monoclinic hafnium oxide (space group P21/c, No. 14), (Ti(Hf)–Zr(Hf)) defect complex, charge -1, spin 1/2, about C1 symmetry, nucleus: Ti with 7 O at 2.03 to 2.32 Å, part of the defect and with the most spin by DD-PBE0 on HSE06 geometries (remark: transition-metal guests' couplings missed their lab check; the orbital term is left out, and may be large) => axial ⁴⁷Ti hyperfine coupling b (A∥ = a + 2b) 16.9 MHz
rutile (titanium dioxide), (F(O)–F(O)) defect complex, charge 0, spin 1, about C2 symmetry, nucleus: Ti with 6 O at 1.87 to 2.03 Å, 2.87 Å from the atom with the most spin, mean of 2 alike by PBEsol on HSE06 geometries (remark: hardly checked against measurements for such a metal; the orbital term is left out, and may be large) => axial ⁴⁷Ti hyperfine coupling b (A∥ = a + 2b) -0.80 MHz